DFT results

compound, symmetry, case, theory, remark, formation energy with the Fermi level at midgap [eV], thermodynamically stable charge state at EF = E_VBM + Eg/2 [e]
Al3GaP4, P-43m, "gadolinium incorporated on the gallium sublattice, ordered alloy, chemical potentials referenced to the elemental phases", rev-vdW-DF2 with HSE06 band edges, not converged with the cell's size; the guest's 4f shell is frozen; not checked against measurements, -0.04, 0.00
wurtzite InN, -, "erbium incorporated on the indium sublattice, atoms exchanged with reservoirs of the pure elements", r²SCAN with HSE06 band edges, an unsure finite-size correction; the guest's 4f shell is frozen; not checked against measurements, -3.17, 0.00